Calculated properties

RhCoCuAl$_3$ [C2, #5], Au substitutional on Rh (AuRh), 1 in every 4 substituted; SevenNet-l3i5 (machine-learned potential); substitution energy 1.9 eV
GeSb$_2$Te$_4$ [R3m, #160], Si substitutional on Te (SiTe) (next to 6 Sb), 1 in every 28 substituted; SOGGA11 (remark: doubtful: it includes the strain energy of another functional's geometry); substitution energy 1.2 eV
Mo$_4$SSe$_2$Te$_5$ [Cm, #8], As substitutional on Se (AsSe) (site 2 of 2), 1 in every 4 substituted; r2SCAN+rVV10; substitution energy 1.3 eV
Ca2IrPd3Sn4 [P-4m2], Pb substituting for Sn (site 1 of 3), 1 in 16; DFT-HSE06; substitution energy 0.6 eV
RbGeF$_2$Cl [P2$_1$/m, #11], O substitutional on Cl (OCl), 1 in every 6 substituted; BEEF-vdW (remark: doubtful: it includes the strain energy of another functional's geometry); substitution energy 0.6 eV
HfZrN [P3m1, #156], O substitutional on N (ON), 1 in every 9 substituted; DFT-r2SCAN; substitution energy -1.6 eV
TiIrP [P31m, #157], S substitutional on P (SP) (9-fold site), 1 in every 9 substituted; PET-OMAD-S (machine-learned potential); substitution energy 0.8 eV
half-Heusler TiPtGe [F-43m, #216], Ir substitutional on Ge (IrGe), 1 in every 8 substituted; DFT-PBEsol; substitution energy 3.5 eV
Ir$_2$ZnGa [Fm-3m, #225], Ge substitutional on Ga (GeGa), 1 in every 8 substituted; DFT-HSE06; substitution energy 0.2 eV
Ta$_2$V$_3$Rh [P6$_3$/mmc, #194], Ti substitutional on Ta ($\mathrm{Ti_{Ta}}$), 1 in every 12 substituted; DFT (LDA) (remark: doubtful: it includes the strain energy of another functional's geometry); substitution energy 0.0 eV
infinite-layer SrCuO$_2$ [P4/mmm, #123], N substitutional on O (NO), 1 in every 16 substituted; r2SCAN+rVV10; substitution energy 4.7 eV
fluorite-type CoSi$_2$ [Fm-3m, #225], Ir substitutional on Co (IrCo), 1 in every 8 substituted; DFT-PBEsol; substitution energy 0.3 eV